DFT results

crystal & symmetry & method & result \\
\hline
Zr-Al compound Zr₄Al & I4/m & r2SCAN & Bader volume averaged over Zr sites 21.1 Å3; Bader volume averaged over Al sites 24.2 Å3 \\
yttrium ruthenium palladium carbide Y₂RuPdC & P4/mmm & r2SCAN & Bader volume averaged over Y sites 15.0 Å3; Bader volume averaged over Ru sites 22.3 Å3; Bader volume averaged over Pd sites 28.8 Å3; Bader volume averaged over C sites 12.4 Å3 \\
Mn-Ag-Au compound MnAg₂Au & I4/mmm & r2SCAN & Bader volume averaged over Mn sites 12.2 Å3; Bader volume averaged over Ag sites 17.1 Å3; Bader volume averaged over Au sites 21.2 Å3 \\
barium holmium iron oxide BaHoFe₄O₇ & P1 & r2SCAN+U & Bader volume averaged over Ba sites 24.2 Å3; Bader volume averaged over Ho sites 13.1 Å3; Bader volume averaged over Fe sites 10.7 Å3; Bader volume averaged over O sites 14.2 Å3 \\
CaRhGa5 & P4/mmm & r2SCAN & Bader volume averaged over Ca sites 12.5 Å3; Bader volume averaged over Rh sites 20.1 Å3; Bader volume averaged over Ga sites 18.9 Å3 \\
Sc-Zn compound Sc₄Zn & I4/mmm & r2SCAN & Bader volume averaged over Sc sites 19.7 Å3; Bader volume averaged over Zn sites 27.5 Å3 \\
C₁₂H₃₄N₂Nd₂O₂₆P₄ & P1̄ & r2SCAN+rVV10 & Bader volume averaged over N sites 8.6 Å3; Bader volume averaged over H sites 3.7 Å3; Bader volume averaged over Nd sites 15.8 Å3; Bader volume averaged over C sites 7.5 Å3; Bader volume averaged over P sites 3.4 Å3; Bader volume averaged over O sites 17.6 Å3 \\
CuNi3Sn2S8 & Imm2 & r2SCAN & Bader volume averaged over Cu sites 13.9 Å3; Bader volume averaged over Ni sites 11.3 Å3; Bader volume averaged over Sn sites 14.2 Å3; Bader volume averaged over S sites 22.3 Å3 \\
zirconium indium gallium nitride Zr₄InGaN₂ & P6̄m2 & r2SCAN & Bader volume averaged over Zr sites 14.5 Å3; Bader volume averaged over In sites 27.3 Å3; Bader volume averaged over Ga sites 23.7 Å3; Bader volume averaged over N sites 12.6 Å3 \\
Pd₆Sr₂SiP & R3̄m & r2SCAN & Bader volume averaged over Sr sites 19.3 Å3; Bader volume averaged over Pd sites 21.8 Å3; Bader volume averaged over Si sites 13.1 Å3; Bader volume averaged over P sites 15.3 Å3 \\
AgVO3 & P21/m & r2SCAN & Bader volume averaged over Ag sites 20.2 Å3; Bader volume averaged over V sites 7.3 Å3; Bader volume averaged over O sites 14.8 Å3 \\
Mg-Ta-Pt compound MgTa₂Pt₉ & P4/mmm & r2SCAN & Bader volume averaged over Mg sites 5.2 Å3; Bader volume averaged over Ta sites 11.6 Å3; Bader volume averaged over Pt sites 17.5 Å3 \\
Nb-V-W compound NbVW & Cmme & r2SCAN & Bader volume averaged over Nb sites 16.3 Å3; Bader volume averaged over V sites 12.4 Å3; Bader volume averaged over W sites 18.3 Å3 \\
Ti4Co5In & P4/mmm & r2SCAN & Bader volume averaged over Ti sites 9.8 Å3; Bader volume averaged over Co sites 16.1 Å3; Bader volume averaged over In sites 17.2 Å3 \\
Ag-Au-Sn compound Ag₅Au₆Sn & Immm & r2SCAN & Bader volume averaged over Ag sites 16.0 Å3; Bader volume averaged over Au sites 19.5 Å3; Bader volume averaged over Sn sites 17.4 Å3 \\
rubidium sodium tantalum chloride RbNaTaCl₆ & P3̄1c & r2SCAN+rVV10 & Bader volume averaged over Rb sites 28.8 Å3; Bader volume averaged over Na sites 9.1 Å3; Bader volume averaged over Ta sites 12.3 Å3; Bader volume averaged over Cl sites 34.4 Å3 \\
chromium vanadium telluride Cr₂VTe₄ & C2/m & r2SCAN & Bader volume averaged over Cr sites 12.6 Å3; Bader volume averaged over V sites 12.7 Å3; Bader volume averaged over Te sites 34.4 Å3 \\
Y2NiSn & P21/m & r2SCAN & Bader volume averaged over Y sites 17.4 Å3; Bader volume averaged over Ni sites 25.6 Å3; Bader volume averaged over Sn sites 36.0 Å3 \\
Rb3BiNp2Te6 & C2/m & r2SCAN+rVV10 & Bader volume averaged over Rb sites 30.1 Å3; Bader volume averaged over Bi sites 26.9 Å3; Bader volume averaged over Np sites 24.4 Å3; Bader volume averaged over Te sites 49.9 Å3 \\
potassium copper selenide KCuSe₃ & C2/c & r2SCAN+rVV10 & Bader volume averaged over K sites 20.6 Å3; Bader volume averaged over Cu sites 13.4 Å3; Bader volume averaged over Se sites 28.7 Å3 \\
platinum zinc boride Pt₃ZnB & C2/m & r2SCAN & Bader volume averaged over Pt sites 18.1 Å3; Bader volume averaged over Zn sites 10.4 Å3; Bader volume averaged over B sites 6.0 Å3 \\
C28H28Cl6Fe2N4O2S2 & P-1 & r2SCAN+rVV10 & Bader volume averaged over N sites 13.3 Å3; Bader volume averaged over H sites 5.8 Å3; Bader volume averaged over Fe sites 10.2 Å3; Bader volume averaged over C sites 9.4 Å3; Bader volume averaged over O sites 16.5 Å3; Bader volume averaged over S sites 32.1 Å3 \\
C₁₂H₁₆O₅ & P1̄ & r2SCAN+rVV10 & Bader volume averaged over C sites 9.4 Å3; Bader volume averaged over H sites 5.9 Å3; Bader volume averaged over O sites 13.7 Å3 \\
HfSi2 & P6222 & r2SCAN & Bader volume averaged over Hf sites 13.4 Å3; Bader volume averaged over Si sites 17.3 Å3 \\
lutetium nickel boride Lu₂Ni₂₁B₆ & Fm3̄m & r2SCAN & Bader volume averaged over Lu sites 12.3 Å3; Bader volume averaged over Ni sites 10.7 Å3; Bader volume averaged over B sites 7.3 Å3 \\
EuF3 & Pnma & r2SCAN & Bader volume averaged over Eu sites 13.8 Å3; Bader volume averaged over F sites 12.3 Å3 \\
CdHF₁₃As₂ & P2₁/c & r2SCAN & Bader volume averaged over Cd sites 13.2 Å3; Bader volume averaged over As sites 5.0 Å3; Bader volume averaged over H sites 1.3 Å3; Bader volume averaged over F sites 14.4 Å3 \\
La-Co-Pt compound La₃CoPt & P2₁/c & r2SCAN & Bader volume averaged over La sites 25.7 Å3; Bader volume averaged over Co sites 20.3 Å3; Bader volume averaged over Pt sites 34.1 Å3 \\
C₁₀H₁₇N₃PbS₂ & P1̄ & r2SCAN+rVV10 & Bader volume averaged over N sites 12.7 Å3; Bader volume averaged over H sites 5.6 Å3; Bader volume averaged over Pb sites 24.7 Å3; Bader volume averaged over C sites 9.7 Å3; Bader volume averaged over S sites 28.6 Å3 \\
Mn₂O₃Br & Pnma & r2SCAN+U & Bader volume averaged over Mn sites 8.1 Å3; Bader volume averaged over O sites 12.7 Å3; Bader volume averaged over Br sites 27.7 Å3 \\
Ga₃Ir₂NiZr₂Hf & Amm2 & r2SCAN & Bader volume averaged over Hf sites 13.1 Å3; Bader volume averaged over Zr sites 13.1 Å3; Bader volume averaged over Ni sites 15.2 Å3; Bader volume averaged over Ir sites 23.4 Å3; Bader volume averaged over Ga sites 15.7 Å3 \\
neodymium copper phosphide NdCu₄P₂ & Pnnm & r2SCAN & Bader volume averaged over Nd sites 18.1 Å3; Bader volume averaged over Cu sites 12.1 Å3; Bader volume averaged over P sites 18.3 Å3 \\